Relaxed structures from a DFT study of B on Se's site in MgZnSe2 (P-4m2)

They can include metastable forms and reference structures, such as a clean host or a free molecule. Learned potentials proposed many of the starting structures, and made any amorphous part.

A periodic cell (BMg24Se47Zn24, charge +3), relaxed in r2SCAN+rVV10:
96
Lattice="0 8.1612 11.6317 8.1612 -12.2419 0 8.1612 12.2419 0" pbc="T T T"
Mg 8.203 -11.945 0.01
Mg 8.063 -8.397 0.005
Mg 4.085 -4.093 0.031
Mg 12.256 -4.084 0.033
Mg 8.179 -0.076 0.035
Mg 12.247 -0.049 0.013
Mg 8.17 4.154 0.011
Mg 8.14 -4.215 0.053
Mg 8.163 8.306 0.056
Se 3.314 2.005 1.171
Se 8.16 -6.34 1.521
Se 8.181 -2.127 1.537
Se 8.196 2.049 1.485
Se 12.221 2.036 1.504
Se 12.22 6.104 1.543
Se 8.18 6.195 1.52
Se 8.177 10.435 1.516
Se 4.085 -2.051 1.564
Se 12.241 -2.055 1.557
Se 4.086 6.104 1.551
Zn 6.097 -6.123 2.875
Zn 10.196 -6.127 2.884
Zn 6.153 -2.098 2.891
Zn 10.205 -2.075 2.93
Zn 10.197 2.046 2.931
Zn 10.19 6.12 2.935
Zn 6.163 6.173 2.883
Zn 6.134 10.206 2.877
Zn 10.188 10.173 2.895
Zn 6.609 2.048 3.243
Zn 13.756 2.048 3.303
Zn 2.317 2.017 3.375
Se 6.109 -4.118 4.276
Se 10.201 -4.125 4.287
Se 6.075 -0.023 4.287
Se 10.19 -0.007 4.282
Se 6.083 4.113 4.296
Se 10.196 4.071 4.321
Se 14.286 4.107 4.342
Se 6.152 8.183 4.271
Se 10.191 8.164 4.292
Se 6.136 12.227 4.334
Se 2.034 4.121 4.385
Se 10.182 12.17 4.396
Mg 8.147 -4.117 5.778
Mg 8.158 -0.036 5.804
Mg 12.205 -0.022 5.826
Mg 8.143 4.104 5.839
Mg 4.104 8.131 5.77
Mg 12.231 8.135 5.81
Mg 8.166 8.155 5.828
Mg 4.088 -0.012 5.921
Mg 4.097 4.088 5.928
Mg 12.224 4.116 5.878
Mg 8.135 12.254 5.934
Mg 8.137 16.303 5.916
Se 8.099 -2.076 7.295
Se 8.118 2.011 7.339
Se 4.138 10.171 7.299
Se 8.127 -6.103 7.365
Se 4.084 2.037 7.407
Se 12.264 2.018 7.372
Se 8.165 6.121 7.366
Se 12.248 6.138 7.396
Se 4.097 6.159 7.389
Se 8.159 10.174 7.368
Se 12.222 10.157 7.352
Se 8.161 14.288 7.423
Zn 10.203 -2.194 8.456
Zn 10.18 2.43 8.47
Zn 6.075 -2.086 8.721
Zn 2.013 6.002 8.658
Zn 6.142 10.184 8.745
Zn 10.192 10.187 8.746
Zn 6.113 2.044 8.8
Zn 6.151 6.114 8.763
Zn 14.28 6.145 8.79
Zn 10.196 6.164 8.75
Zn 6.139 14.318 8.808
Zn 10.204 14.281 8.802
Se 6.096 -0.052 10.106
Se 6.128 4.075 10.147
Se 2.037 8.185 10.064
Se 6.152 8.165 10.138
Se 10.205 8.168 10.147
Se 6.137 12.228 10.116
Se 10.194 12.221 10.124
Se 10.184 -0.348 10.192
Se 2.036 4.095 10.156
Se 10.19 4.103 10.162
Se 14.29 4.111 10.159
Se 14.313 8.195 10.171
Mg 4.09 8.003 11.55
B 1.66 10.298 11.54
Mg 4.131 12.326 11.6
Mg 12.222 12.266 11.629

A periodic cell (BMg24Se47Zn24, charge -2, atomic moments summing to 0.5 μB), relaxed in r2SCAN+rVV10:
96
Lattice="0 8.1612 11.6317 8.1612 -12.2419 0 8.1612 12.2419 0" pbc="T T T"
Mg 8.159 -4.156 0.032
Mg 4.077 -4.077 0.006
Mg 12.242 -4.077 0.007
Mg 4.042 0.05 0.032
Mg 8.155 0.002 0.015
Mg 12.267 0.048 0.032
Mg 4.049 4.036 0.026
Mg 12.266 4.036 0.025
Mg 8.159 4.087 0.002
Mg 8.159 8.25 0.019
Mg 8.155 -11.862 0.09
Mg 8.154 -8.536 0.091
Se 8.16 -6.244 1.476
Se 8.161 -2.063 1.518
Se 4.076 -2.033 1.525
Se 12.248 -2.035 1.527
Se 8.157 2.048 1.531
Se 4.069 6.118 1.52
Se 12.251 6.118 1.52
Se 8.159 6.154 1.504
Se 8.162 10.332 1.473
B 8.159 -10.199 1.572
Se 4.045 2.044 1.582
Se 12.27 2.044 1.579
Zn 1.663 2.04 2.699
Zn 14.654 2.052 2.699
Zn 6.159 -6.173 2.911
Zn 10.162 -6.175 2.91
Zn 6.115 -2.04 2.91
Zn 10.208 -2.041 2.91
Zn 6.086 2.045 2.879
Zn 10.229 2.042 2.878
Zn 6.114 6.127 2.896
Zn 10.206 6.125 2.895
Zn 6.161 10.259 2.908
Zn 10.165 10.258 2.906
Se 6.125 -4.091 4.28
Se 10.195 -4.091 4.279
Se 2.059 0.013 4.298
Se 6.13 0.003 4.295
Se 10.193 0.001 4.295
Se 14.267 0.015 4.294
Se 2.056 4.07 4.299
Se 6.126 4.091 4.293
Se 10.189 4.09 4.292
Se 14.258 4.072 4.301
Se 6.127 8.175 4.274
Se 10.193 8.173 4.273
Mg 8.157 -8.156 5.767
Mg 8.16 -4.082 5.819
Mg 4.065 -0.006 5.808
Mg 8.161 -0.012 5.831
Mg 12.26 -0.005 5.806
Mg 4.062 4.09 5.806
Mg 8.156 4.093 5.823
Mg 12.249 4.09 5.809
Mg 4.082 8.163 5.8
Mg 8.16 8.181 5.808
Mg 12.236 8.164 5.8
Mg 8.161 12.24 5.765
Se 8.157 -6.126 7.34
Se 4.085 2.043 7.341
Se 8.161 2.045 7.346
Se 12.237 2.042 7.343
Se 4.089 6.131 7.346
Se 8.157 6.142 7.349
Se 12.226 6.134 7.347
Se 4.083 10.193 7.34
Se 8.159 10.211 7.346
Se 12.238 10.192 7.343
Se 8.161 14.28 7.331
Se 8.16 -2.05 7.354
Zn 6.117 2.023 8.74
Zn 10.204 2.02 8.744
Zn 2.034 6.142 8.731
Zn 6.115 6.133 8.743
Zn 10.199 6.133 8.743
Zn 14.282 6.14 8.729
Zn 6.12 10.202 8.73
Zn 10.198 10.203 8.729
Zn 6.127 14.28 8.718
Zn 10.195 14.28 8.717
Zn 6.106 -2.047 8.755
Zn 10.214 -2.046 8.753
Se 6.134 0 10.109
Se 10.18 -0.002 10.112
Se 2.037 4.084 10.108
Se 6.126 4.083 10.115
Se 10.194 4.083 10.115
Se 14.284 4.083 10.108
Se 2.018 8.155 10.115
Se 6.106 8.168 10.13
Se 10.206 8.169 10.13
Se 14.294 8.153 10.115
Se 6.108 12.245 10.117
Se 10.21 12.245 10.116

A periodic cell (BMg24Se47Zn24, atomic moments summing to 0.5 μB), relaxed in r2SCAN+rVV10:
96
Lattice="0 8.1612 11.6317 8.1612 -12.2419 0 8.1612 12.2419 0" pbc="T T T"
Mg 8.168 -12.02 0.03
Mg 8.156 -8.377 0.029
Mg 8.166 -4.182 0.026
Mg 4.078 -4.077 0.001
Mg 12.245 -4.081 0.005
Mg 4.1 0.02 0.01
Mg 8.161 -0.015 0.011
Mg 12.222 0.017 0.003
Mg 4.097 4.067 0.009
Mg 8.158 4.107 0.008
Mg 12.214 4.073 -0.001
Mg 8.163 8.268 0.023
Se 8.163 -6.298 1.533
Se 8.165 -2.093 1.515
Se 4.079 -2.033 1.524
Se 12.249 -2.033 1.522
Se 4.103 2.045 1.539
Se 8.159 2.047 1.527
Se 12.22 2.047 1.528
Se 4.08 6.116 1.525
Se 12.245 6.119 1.522
Se 8.159 6.181 1.515
Se 8.165 10.38 1.531
B 8.163 -10.199 1.909
Zn 1.912 2.033 2.696
Zn 14.405 2.051 2.685
Zn 6.112 -6.163 2.931
Zn 10.213 -6.17 2.934
Zn 6.122 -2.048 2.901
Zn 10.206 -2.05 2.9
Zn 6.125 2.046 2.924
Zn 10.196 2.044 2.916
Zn 6.122 6.128 2.908
Zn 10.201 6.127 2.901
Zn 6.116 10.245 2.927
Zn 10.213 10.245 2.933
Se 6.125 -4.098 4.276
Se 10.204 -4.101 4.276
Se 6.129 -0.009 4.287
Se 10.203 -0.009 4.284
Se 2.051 0.052 4.265
Se 14.276 0.055 4.257
Se 2.049 4.025 4.273
Se 14.268 4.031 4.27
Se 6.124 4.096 4.304
Se 10.2 4.091 4.296
Se 6.129 8.18 4.276
Se 10.2 8.176 4.276
Mg 8.158 -8.158 5.779
Mg 8.164 -4.086 5.803
Mg 4.078 0.02 5.801
Mg 8.167 -0.01 5.813
Mg 12.255 0.024 5.794
Mg 4.072 4.073 5.824
Mg 8.163 4.076 5.832
Mg 12.248 4.071 5.822
Mg 4.086 8.16 5.805
Mg 8.163 8.168 5.813
Mg 12.241 8.155 5.805
Mg 8.16 12.269 5.772
Se 8.163 -6.117 7.337
Se 8.164 -2.051 7.335
Se 8.16 6.125 7.345
Se 4.095 10.213 7.315
Se 8.16 10.226 7.312
Se 12.234 10.207 7.32
Se 8.157 14.298 7.328
Se 4.096 2.034 7.366
Se 8.165 2.02 7.355
Se 12.233 2.033 7.364
Se 4.068 6.13 7.355
Se 12.259 6.127 7.358
Zn 6.107 -2.041 8.696
Zn 10.223 -2.035 8.693
Zn 10.194 2.02 8.748
Zn 2.022 6.144 8.742
Zn 6.122 6.117 8.733
Zn 10.201 6.114 8.729
Zn 14.304 6.138 8.745
Zn 6.13 10.211 8.709
Zn 10.191 10.211 8.706
Zn 6.131 14.293 8.723
Zn 10.188 14.3 8.712
Zn 6.138 2.023 8.751
Se 6.128 -0.042 10.135
Se 10.191 -0.039 10.136
Se 2.031 4.1 10.113
Se 6.133 4.069 10.121
Se 10.198 4.067 10.117
Se 14.293 4.097 10.119
Se 2.036 8.204 10.13
Se 6.128 8.169 10.099
Se 10.194 8.166 10.094
Se 14.298 8.2 10.135
Se 6.125 12.249 10.1
Se 10.188 12.255 10.09

A periodic cell (BMg24Se47Zn24, charge +2, atomic moments summing to 0.5 μB), relaxed in r2SCAN+rVV10 with forces of up to 0.11 eV/Å left:
96
Lattice="0 8.1612 11.6317 8.1612 -12.2419 0 8.1612 12.2419 0" pbc="T T T"
Mg 8.139 -4.124 0.019
Mg 12.257 -4.103 0.013
Mg 8.187 8.329 0.005
Mg 8.02 -8.247 0.135
B 9.651 -9.801 0.252
Se 3.304 1.992 1.139
Se 8.212 10.482 1.441
Se 8.186 -2.075 1.534
Se 12.257 -2.061 1.527
Se 4.096 -2.048 1.525
Se 8.2 2.048 1.456
Se 12.203 2.02 1.455
Se 4.08 6.08 1.53
Se 12.215 6.105 1.517
Se 8.192 6.211 1.485
Se 8.129 -6.167 1.557
Zn 6.169 6.16 2.844
Zn 6.182 10.205 2.815
Zn 10.19 10.18 2.849
Zn 6.063 -6.091 2.886
Zn 10.195 -6.109 2.876
Zn 6.147 -2.098 2.871
Zn 10.226 -2.066 2.909
Zn 10.201 2.041 2.909
Zn 10.193 6.124 2.92
Zn 6.607 2.023 3.21
Zn 13.748 2.017 3.244
Zn 2.324 2.022 3.32
Se 6.174 8.181 4.226
Se 6.104 -4.097 4.29
Se 10.213 -4.109 4.281
Se 6.091 -0.037 4.28
Se 10.204 -0.004 4.275
Se 2.021 4.114 4.346
Se 6.12 4.095 4.264
Se 10.202 4.064 4.297
Se 14.245 4.083 4.298
Se 10.204 8.174 4.268
Se 6.131 12.209 4.302
Se 10.186 12.172 4.362
Mg 4.13 8.112 5.749
Mg 8.16 -4.138 5.786
Mg 8.171 -0.064 5.813
Mg 12.221 -0.044 5.837
Mg 4.109 4.015 5.84
Mg 8.168 4.06 5.848
Mg 8.175 8.127 5.803
Mg 12.228 8.125 5.817
Mg 8.11 16.244 5.846
Mg 4.089 -0.048 5.886
Mg 12.207 4.063 5.895
Mg 8.137 12.217 5.893
Se 8.132 -6.182 7.29
Se 8.148 -2.101 7.303
Se 8.133 1.978 7.349
Se 4.147 6.074 7.268
Se 8.181 6.096 7.348
Se 4.131 10.139 7.289
Se 8.173 10.147 7.344
Se 4.08 1.999 7.367
Se 12.211 1.977 7.401
Se 12.263 6.11 7.384
Se 12.249 10.149 7.354
Se 8.139 14.246 7.38
Zn 10.237 -2.245 8.581
Zn 2.066 5.932 8.561
Zn 6.126 -2.086 8.714
Zn 10.139 2.052 8.727
Zn 6.13 6.094 8.716
Zn 10.21 6.067 8.734
Zn 10.206 10.134 8.729
Zn 6.136 10.16 8.707
Zn 10.191 14.226 8.746
Zn 6.112 2.021 8.763
Zn 14.326 6.134 8.76
Zn 6.113 14.28 8.773
Se 2.079 7.95 9.887
Se 10.131 -0.278 10.133
Se 6.116 -0.046 10.116
Se 2.045 4.024 10.092
Se 10.196 4.02 10.149
Se 6.118 4.062 10.114
Se 14.295 4.089 10.13
Se 6.141 8.139 10.107
Se 10.225 8.107 10.116
Se 6.12 12.199 10.107
Se 10.19 12.182 10.094
Se 14.38 8.184 10.152
Mg 8.382 -3.685 11.507
Mg 4.023 7.998 11.47
Mg 4.069 12.309 11.549
Mg 4.072 4.068 11.625
Mg 8.181 8.102 11.622
Mg 12.29 8.095 11.592
Mg 8.163 12.318 11.616
Mg 12.219 12.264 11.597

A periodic cell (BMg12Se23Zn12, charge +3), relaxed in r2SCAN+rVV10 with forces of up to 0.19 eV/Å left:
48
Lattice="-4.0806 -8.1612 -5.8158 4.0806 -8.1612 5.8158 -8.1612 4.0806 5.8158" pbc="T T T"
Zn -5.777 -6.273 -3.047
Se -6.012 -4.216 -1.684
Se -6.053 -8.143 -1.562
Se -1.943 -4.113 -1.486
Se -1.986 -8.16 -1.423
Se -1.96 -12.957 -0.866
Mg -8.025 -4.148 -0.101
Mg -8.113 -8.117 -0.023
Mg -4.061 -4.107 -0.024
Mg -0.212 -16.141 0.15
Mg -4.102 -8.154 0.062
B -2.183 -14.075 0.764
Se -8.038 -2.078 1.445
Se -4.084 -10.22 1.539
Se -8.043 -6.11 1.545
Se -4.038 -6.103 1.52
Se -4.016 -2.044 1.478
Se 0.059 -10.181 1.597
Se 0.059 -6.05 1.59
Se 0.036 -1.923 1.566
Zn -10.096 -5.595 2.566
Zn -2.042 -10.274 2.888
Zn -6.105 -10.183 2.922
Zn -2.022 -6.139 2.895
Zn -6.014 -2.012 2.861
Zn -2.041 -2.018 2.916
Zn -5.995 -6.024 2.959
Zn -9.536 -2.061 3.271
Se -2.053 -8.206 4.202
Se -2.089 -4.067 4.212
Se 2.058 -8.352 4.266
Se -5.993 -8.124 4.268
Se -6.104 -3.999 4.307
Se -6.07 0.035 4.28
Se -6.207 -12.082 4.504
Mg -0.045 -8.284 5.675
Mg -7.965 -7.828 5.686
Mg -3.979 -8.131 5.828
Mg -4.062 -3.987 5.81
Mg -0.212 -4.009 5.812
Mg -8.057 -4.036 5.918
Mg -8.05 0.07 5.885
Se 0.004 -6.161 7.21
Se -3.998 -6.065 7.309
Se -4.055 -1.971 7.376
Zn -6.006 -6.258 8.67
Zn -6.073 -2.33 8.65
Zn -2.427 -5.988 9.114

A periodic cell (BMg24Se47Zn24, charge +3), relaxed in r2SCAN+rVV10:
96
Lattice="0 8.1612 11.6317 8.1612 -12.2419 0 8.1612 12.2419 0" pbc="T T T"
Mg 4.061 -4.068 0.025
Mg 12.267 -4.084 0.031
Mg 8.22 -4.028 0.045
Mg 4.097 -0.044 0.02
Mg 8.141 -0.016 0.002
Mg 4.145 4.121 0.015
Mg 8.168 8.144 0.052
B 13.982 2.337 0.99
Se 12.01 2.025 1.284
Se 4.17 2.038 1.494
Se 8.205 2.039 1.512
Se 12.261 6.139 1.544
Se 8.195 -6.055 1.618
Se 4.124 -2.051 1.554
Se 12.243 -2.055 1.577
Se 8.175 -2.017 1.565
Se 4.121 6.125 1.554
Se 8.18 6.105 1.553
Se 8.197 10.201 1.603
Zn 10.288 -6.062 2.935
Zn 6.152 -2.06 2.946
Zn 10.201 -2.072 2.937
Zn 6.205 2.041 2.922
Zn 14.56 1.979 2.9
Zn 6.154 6.114 2.942
Zn 10.208 6.138 2.912
Zn 10.282 10.15 2.93
Zn 6.124 10.175 2.939
Zn 6.115 -6.122 2.952
Zn 10.017 1.998 3.112
Zn 2.628 2.018 3.283
Se 14.331 4.028 4.245
Se 6.128 -4.091 4.325
Se 10.208 -4.078 4.348
Se 2.082 -0.036 4.336
Se 6.141 0.003 4.296
Se 2.034 4.09 4.282
Se 6.134 4.061 4.313
Se 10.251 4.083 4.287
Se 6.13 8.149 4.306
Se 10.223 8.145 4.324
Se 6.183 12.259 4.269
Se 10.214 -0.049 4.356
Mg 8.139 -0.032 5.847
Mg 12.295 0.021 5.819
Mg 12.295 4.035 5.794
Mg 4.083 4.131 5.827
Mg 8.202 4.073 5.799
Mg 8.165 8.131 5.821
Mg 4.104 8.161 5.837
Mg 8.157 16.328 5.831
Mg 8.159 -4.083 5.853
Mg 4.153 -0.037 5.865
Mg 12.255 8.145 5.851
Mg 8.182 12.248 5.856
Se 4.062 2.05 7.348
Se 8.143 6.084 7.338
Se 12.237 6.066 7.314
Se 4.098 10.213 7.33
Se 8.152 10.183 7.315
Se 8.148 14.301 7.331
Se 8.174 -6.132 7.358
Se 8.138 -2.039 7.422
Se 8.209 2.019 7.373
Se 12.275 2.036 7.351
Se 4.083 6.132 7.38
Se 12.261 10.191 7.412
Zn 6.128 2.579 8.391
Zn 6.116 -2.397 8.693
Zn 10.239 -2.052 8.694
Zn 10.281 2.097 8.75
Zn 14.264 5.901 8.656
Zn 2.047 6.126 8.738
Zn 10.188 6.079 8.681
Zn 6.131 6.175 8.743
Zn 6.128 10.195 8.712
Zn 10.159 10.175 8.706
Zn 6.137 14.229 8.748
Zn 10.143 14.369 8.724
Se 10.122 8.125 10.043
Se 10.127 12.281 9.996
Se 10.287 -0.005 10.085
Se 2.033 4.112 10.139
Se 10.23 4.094 10.136
Se 14.204 7.901 10.105
Se 2.048 8.2 10.137
Se 6.109 8.181 10.117
Se 6.145 12.203 10.109
Se 6.142 16.232 10.149
Se 6.144 4.131 10.182
Se 6.2 -0.803 10.892
Mg 8.129 20.08 11.449
Mg 12.117 7.983 11.539
Mg 8.347 0.336 11.557
Mg 8.168 12.26 11.63
Mg 12.016 12.382 11.586

A periodic cell (BMg12Se23Zn12, charge +3), relaxed in r2SCAN+rVV10 with forces of up to 0.11 eV/Å left:
48
Lattice="-4.0806 -8.1612 -5.8158 4.0806 -8.1612 5.8158 -8.1612 4.0806 5.8158" pbc="T T T"
Zn -6.553 -5.779 -2.73
B -3.427 -7.321 -2.459
Se -5.329 -7.78 -2.128
Se -2.06 -3.984 -1.59
Se -2.057 -12.348 -1.534
Se -6.146 -3.869 -1.452
Se -2.198 -8.504 -1.363
Mg -4.085 -12.118 -0.022
Mg 0.015 -8.07 0.023
Mg -4.05 -4.008 -0.018
Mg -8.184 -3.969 0.089
Mg -4.182 -8.145 0.25
Se 0.096 -2.144 1.403
Se -0.069 -10.137 1.542
Se -4.052 -6.014 1.535
Se -0.019 -6.043 1.489
Se -4.06 -1.963 1.527
Se -4.163 -10.207 1.617
Se -8.1 -6.051 1.561
Se -8.185 -1.942 1.581
Zn -1.968 -2.291 2.633
Zn -10.298 -1.822 2.736
Zn -10.17 -6.331 2.825
Zn -2.112 -10.034 2.92
Zn -6.041 -6.078 2.934
Zn -2.019 -6.045 2.921
Zn -6.1 -2.024 2.912
Zn -6.175 -10.167 2.971
Se -6.017 0.08 4.174
Se -6.086 -12.184 4.328
Se -6.049 -8.125 4.298
Se 1.986 -8.108 4.262
Se -2.036 -8.046 4.301
Se -6.165 -4.036 4.278
Se -2.025 -3.995 4.287
Mg -8.148 -7.707 5.515
Mg -8.114 -0.07 5.616
Mg -0.01 -8.105 5.813
Mg -4.101 -4.031 5.751
Mg -4.032 -8.078 5.86
Mg -4.389 0.045 6.045
Se -4.11 -6.018 7.326
Se -0.064 -6.02 7.279
Se -4.053 -2.038 7.331
Zn -6.125 -2.073 8.626
Zn -6.144 -6.041 8.668
Zn -2.093 -5.993 8.669
Mg -4.106 -4.366 11.38

A periodic cell (BMg12Se23Zn12, charge +3), relaxed in r2SCAN+rVV10 with forces of up to 0.28 eV/Å left:
48
Lattice="-4.0806 -8.1612 -5.8158 4.0806 -8.1612 5.8158 -8.1612 4.0806 5.8158" pbc="T T T"
Mg -4.141 -8.177 -5.611
Zn -2.378 -6.175 -3.054
Zn -2.058 -10.211 -2.864
Zn -6.662 -6.205 -2.59
Se -2.087 -4.178 -1.656
Se -6.019 -4.117 -1.689
Se -2.11 -8.12 -1.581
Se -2.06 -12.255 -1.458
Se -6.16 -8.242 -1.531
Mg -4.102 -8.14 0.003
Mg -0.087 -8.066 0.003
Mg -7.851 -4.148 0.02
Mg -4.047 -4.14 -0.044
Mg -0.106 -4.114 -0.025
Mg -8.147 -8.193 0.093
Se -8.163 -2.009 1.39
Se -4.141 -10.186 1.541
Se -8.189 -6.113 1.537
Se -4.095 -6.11 1.513
Se -4.112 -2.065 1.457
Se -0.015 -10.112 1.571
Se -0.004 -6.081 1.563
Se -0.019 -2.089 1.566
Zn -6.153 -9.89 2.833
Zn -6.122 -5.982 2.844
Zn -2.096 -10.136 2.855
Zn -2.057 -6.105 2.89
Zn 2.012 -6.109 2.945
Zn -2.096 -2.116 2.861
Zn 1.99 -10.192 2.992
Zn -5.79 -2.062 3.16
Se -2.024 -8.147 4.257
Se -6.123 -7.966 4.273
Se -6.168 -4.065 4.344
Se -2.103 -4.088 4.279
Se 2.117 -8.128 4.364
Se -6.131 -0.008 4.364
Se -6.086 -11.614 4.859
Mg -4.062 -8.037 5.703
Mg -8.147 -7.869 5.716
Mg 0.008 -8.185 5.753
Mg -4.086 -4.07 5.837
Mg -0.083 -4.005 5.779
B -5.962 -10.622 6.571
Se -0.081 -6.106 7.277
Se -4.162 -6.106 7.367
Se -4.101 -2.072 7.411
Zn -2.117 -6.619 8.401

A periodic cell (BMg24Se47Zn24, charge +3), relaxed in r2SCAN+rVV10:
96
Lattice="0 8.1612 11.6317 8.1612 -12.2419 0 8.1612 12.2419 0" pbc="T T T"
Mg 4.134 -4.087 0.012
Mg 12.25 4.117 0.009
Mg 8.122 8.113 0.043
B 2.371 1.732 0.956
Se 4.342 2.034 1.248
Se 8.173 -6.128 1.547
Se 4.103 -2.052 1.534
Se 12.227 -2.054 1.524
Se 8.175 -2.042 1.518
Se 8.13 2.015 1.489
Se 12.186 2.03 1.478
Se 4.106 6.136 1.52
Se 8.174 6.09 1.544
Se 12.237 6.132 1.53
Se 8.138 10.149 1.609
Zn 6.096 -6.065 2.876
Zn 10.235 -6.116 2.884
Zn 6.16 -2.062 2.895
Zn 10.195 -2.04 2.908
Zn 10.139 2.017 2.891
Zn 1.778 2.092 2.862
Zn 6.137 6.149 2.894
Zn 10.206 6.127 2.925
Zn 6.044 10.149 2.933
Zn 10.235 10.22 2.931
Zn 6.316 2.039 3.094
Zn 13.728 2.038 3.272
Se 2.02 0.067 4.233
Se 2.018 4.062 4.238
Se 6.153 -4.076 4.3
Se 10.219 -4.093 4.268
Se 6.107 -0.031 4.303
Se 10.207 -0.01 4.292
Se 14.29 -0.024 4.306
Se 6.116 4.112 4.289
Se 10.213 4.058 4.253
Se 14.308 4.118 4.264
Se 6.113 8.148 4.322
Se 10.221 8.178 4.277
Mg 8.169 -8.142 5.81
Mg 8.208 -4.054 5.794
Mg 4.045 0.045 5.804
Mg 8.17 -0.014 5.818
Mg 12.225 -0.031 5.848
Mg 4.075 4.028 5.779
Mg 8.185 4.077 5.783
Mg 12.233 4.127 5.793
Mg 4.058 8.153 5.813
Mg 8.184 8.176 5.8
Mg 12.255 8.193 5.797
Mg 8.192 12.288 5.831
Se 8.169 2.042 7.312
Se 12.296 2.071 7.28
Se 4.109 6.088 7.322
Se 8.195 6.111 7.28
Se 12.233 6.149 7.309
Se 8.193 10.226 7.3
Se 12.245 10.237 7.306
Se 8.216 14.329 7.337
Se 8.147 -6.082 7.357
Se 8.198 -2.053 7.386
Se 4.088 2.046 7.365
Se 4.084 10.168 7.388
Zn 2.06 5.606 8.397
Zn 10.242 2.239 8.603
Zn 6.103 -2.014 8.672
Zn 10.226 -1.712 8.652
Zn 6.146 2.031 8.699
Zn 6.208 6.02 8.682
Zn 14.214 6.074 8.709
Zn 10.197 6.167 8.697
Zn 6.184 10.219 8.693
Zn 10.214 10.216 8.697
Zn 6.162 14.32 8.673
Zn 10.222 14.232 8.752
Se 6.223 8.108 9.961
Se 14.198 8.172 10.044
Se 6.224 12.271 10.024
Se 6.13 -0.034 10.113
Se 10.31 0.243 10.055
Se 6.15 4.044 10.106
Se 14.29 4.081 10.105
Se 10.21 4.157 10.093
Se 10.199 8.19 10.073
Se 10.232 12.222 10.117
Se 10.2 16.288 10.18
Se 1.985 8.937 10.866
Mg 8.226 0.303 11.403
Mg 4.334 7.999 11.543
Mg 4.222 12.401 11.505
Mg 7.984 20.031 11.496
Mg 8.188 4.092 11.63
Mg 12.238 4.087 11.613
Mg 8.177 8.128 11.598
Mg 12.188 8.117 11.623
Mg 8.193 12.242 11.629

A periodic cell (BMg12Se23Zn12, atomic moments summing to 0.5 μB), relaxed in r2SCAN+rVV10 with forces of up to 0.14 eV/Å left:
48
Lattice="-4.0806 -8.1612 -5.8158 4.0806 -8.1612 5.8158 -8.1612 4.0806 5.8158" pbc="T T T"
Se -4.063 -9.028 -3.966
B -4.073 -6.877 -4.025
Zn -5.912 -6.23 -3.182
Zn -1.95 -9.977 -2.654
Se -2.16 -4.145 -1.688
Se -6.114 -4.164 -1.624
Se -1.955 -12.209 -1.443
Se -6.251 -7.994 -1.367
Se -1.934 -7.972 -1.305
Mg -4.072 -12.216 -0.031
Mg -4.111 -8.095 0.023
Mg -8.1 -4.102 -0.025
Mg -4.122 -4.103 -0.037
Mg -8.264 -8.11 0.13
Mg 0.094 -8.283 0.156
Mg -0.036 -12.849 0.396
Se -0.018 -10.45 1.485
Se -4.057 -10.17 1.497
Se -0.003 -6.096 1.549
Se -8.116 -2.065 1.517
Se -4.037 -2.028 1.477
Se -8.222 -6.06 1.627
Se -4.171 -6.084 1.598
Zn -10.387 -2.196 2.585
Zn -6.065 -10.156 2.887
Zn -2.026 -10.237 2.914
Zn -2.094 -6.052 2.894
Zn -6.064 -2.077 2.866
Zn -6.195 -6.181 3.041
Zn -2.096 -1.751 2.963
Se 1.94 -8.161 4.132
Se -6.012 -12.265 4.176
Se -2.058 -8.14 4.225
Se -1.972 -3.937 4.177
Se -6.095 0.012 4.242
Se -6.1 -4.075 4.341
Se -6.243 -8.261 4.432
Mg -8.246 -0.544 5.35
Mg -4.08 -8.205 5.779
Mg -0.028 -8.151 5.762
Mg -3.991 -4.036 5.763
Se -4.061 -6.115 7.262
Se 0.024 -6.123 7.266
Se -4.07 -2.046 7.363
Zn -6.121 -6.161 8.62
Zn -2.011 -6.134 8.605
Zn -6.114 -1.924 8.723
Mg -4.084 -3.91 11.206

A periodic cell (BMg12Se23Zn12, charge +2, atomic moments summing to 0.5 μB), relaxed in r2SCAN+rVV10:
48
Lattice="-4.0806 -8.1612 -5.8158 4.0806 -8.1612 5.8158 -8.1612 4.0806 5.8158" pbc="T T T"
Mg -4.29 -8.084 -5.424
Zn -5.918 -5.917 -3.127
B -4.558 -7.443 -2.945
Se -2.688 -7.918 -2.163
Se -5.953 -8.417 -1.677
Se -2.094 -12.136 -1.56
Se -6.133 -4.075 -1.551
Se -2.046 -3.996 -1.584
Mg -8.078 -8.074 -0.094
Mg -8.199 -4.056 -0.063
Mg -4.097 -4.115 -0.053
Mg -4.099 -8.213 0.079
Se -0.047 -2.25 1.363
Se -4.005 -2.073 1.442
Se -7.991 -1.973 1.408
Se -8.13 -6.077 1.49
Se -4.059 -6.131 1.49
Se -0.006 -6.074 1.536
Se -4.093 -10.231 1.576
Se 0.005 -10.24 1.621
Zn -10.272 -6.184 2.653
Zn -2.004 -2.348 2.798
Zn -5.977 -1.995 2.842
Zn -6.164 -10.24 2.941
Zn -2.054 -6.183 2.914
Zn -6.086 -6.117 2.865
Zn -2.101 -10.176 2.979
Zn -9.687 -1.842 3.007
Se -6.176 -4.049 4.232
Se -6.02 0.031 4.203
Se -2.003 -8.157 4.313
Se -6.038 -8.143 4.266
Se -2.062 -4.199 4.318
Se 2.065 -8.014 4.355
Se -6.305 -12.137 4.489
Mg -8.134 -7.71 5.486
Mg -8.085 -0.111 5.64
Mg -4.024 -8.007 5.828
Mg -0.032 -4.08 5.84
Mg -4.11 -4.004 5.789
Mg 0.011 -8.091 5.864
Mg -7.84 -4.079 6.093
Se -4.055 -1.941 7.287
Se 0.043 -6.061 7.424
Se -4.04 -5.997 7.376
Zn -6.07 -1.962 8.697
Zn -6.017 -5.959 8.781
Zn -2.031 -5.964 8.822
